First-principles data

| formula | symmetry | system | theory | remark | result |
|---|---|---|---|---|---|
| CdSO4 | Cmcm | - | hybrid DFT (HSE06) | - | calculated band gap 5.0 eV |
| cation-ordered wurtzite Zn<sub>3</sub>WN<sub>4</sub> | - | - | HSE06 (on a learned potential's structures, which DFT didn't relax again where its forces were small, with any size correction from that potential's own relaxations, and in HSE06's lattice) | - | migration barrier for interstitial Cu along the easiest path, by HSE06 0.559 eV |
| NaTaN2 | P2/c | (100) surface | DFT (r2SCAN) | - | surface energy 1.1 J/m² |
| NaLaSe<sub>2</sub> | #166 | - | hybrid DFT (HSE06) | - | calculated least direct gap 3.40 eV |
| Nb<sub>2</sub>Mo<sub>2</sub>AlC<sub>3</sub> | #194 | - | DFT (LDA) | - | net moment 0.0 μB per atom |
| Ti<sub>2</sub>WB<sub>2</sub> | #127 | (211)-oriented surface | DFT (r2SCAN) | - | work function 4.1 eV |
| Ta<sub>2</sub>S | #57 | (001)-oriented surface, sites: 1 | RPA, on RPBE's structures | - | adsorption energy of H in the RPA -0.94 eV |
| SrSnN<sub>2</sub> | #33 | - | hybrid DFT (HSE06) | - | net moment 0.0 μB per atom |
| Li4Tb3Sn4 | Immm | (011) surface | DFT (r2SCAN) | - | adsorption energy of whole NH3 in r2SCAN -1.10 eV |
| Bi<sub>7</sub>Al<sub>8</sub>W(BO<sub>3</sub>)<sub>16</sub> | #5 | - | DFT (r2SCAN) | - | shear modulus 21 GPa; Young's modulus 52 GPa |
| Tb2Co2Ni15 | R-3m | - | DFT (r2SCAN) | 4f moments left out | net moment 0.6 μB per atom |
| Ca<sub>4</sub>Hg<sub>3</sub>Sb | #229 | - | DFT (r2SCAN) | - | energy of formation -0.8 eV per atom |
| NdAg2Zn3 | P6/mmm, no. 191 | - | DFT (r2SCAN) | - | density 8.29 g/cm³; energy above competing phases 0 meV/atom; states at Fermi level 0.44 per eV per atom |
| BiCrO<sub>3</sub> | #62 | - | r²SCAN+rVV10 | - | shear modulus 88 GPa; Young's modulus 230 GPa |
| La<sub>4</sub>Te<sub>3</sub>S | #166 | (01-18)-oriented surface | RPBE | - | adsorption energy of H by RPBE -0.23 eV |
| ScHfAlSi<sub>2</sub> | #44 | - | DFT (r2SCAN) | - | density 6.01 g/cm³; energy above competing phases -11 meV/atom; cohesive energy 5.39 eV/atom; states at Fermi level 0.25 per eV per atom |
| Mg<sub>2</sub>TiRh<sub>3</sub> | #164 | - | DFT (r2SCAN) | - | net moment 0.0 μB per atom |
| Nb<sub>2</sub>V<sub>2</sub>C<sub>3</sub> | #12 | bromine interstitial defect | DFT (r2SCAN) | - | binding energy of one added Br atom -4.50 eV; volume that one added Br atom takes up 21.2 Å³; change of the cell's net moment with one Br atom added 0.00 μB |
| TlZnAsO<sub>4</sub> | #4 | - | hybrid DFT (HSE06) | - | calculated band gap 4.6 eV |
| TiCuGa2 | P4/mmm | - | DFT (r2SCAN) | - | density 7.29 g/cm³; cohesive energy 3.85 eV/atom; states at Fermi level 0.445 per eV per atom |
| Mg5CdS6 | C2/m | - | DD-r²SCANH with spin-orbit coupling | - | excess of the least direct gap over the band gap by DD-r2SCANH 0.02 eV |
| Sc<sub>5</sub>HfN<sub>4</sub> | #12 | sulfur interstitial defect | DFT (r2SCAN) | - | binding energy of one added S atom 3.51 eV; volume that one added S atom takes up 12.4 Å³; change of the cell's net moment with one S atom added 0.00 μB |
| Ba<sub>6</sub>PtTi<sub>5</sub>O<sub>18</sub> | #156 | - | an optimally tuned hybrid (PBE-based, with a spin-orbit correction) | - | calculated excess of the least direct gap over the band gap, by the optimally tuned hybrid 0.16 eV |
| Ti<sub>2</sub>GaSb<sub>3</sub> | #115 | (001)-oriented surface | PET-MAD | - | adsorption energy of whole H2O by a learned potential, which relaxed the structures -0.45 eV |